DFT results

Q: What does r2SCAN+rVV10 give for the (001) surface of SiTe2 (I41/a) (remark: perhaps lowered by a distortion)?
A: The surface energy is 0.22 J/m².

Task: estimate the HSE06 hybrid DFT result for O6TeW (R-3).
Answer: net moment 0.00 μB per atom

Task: estimate the DFT-LDA result for the (113) surface of Ni5AlP (P4/mmm) (no spin).
Answer: surface energy 2.53 J/m²

Q: What does r2SCAN+rVV10 give for Sb3Se17W10 (Pm) (remark: the magnetic order is undecided)?
A: The largest atomic moment is 0.17 μB, the magnetisation is 0.01 T, the size of the spin polarisation at Fermi level is 27 % and the lead of parallel spins over the best other order is 0.0 meV per magnetic atom.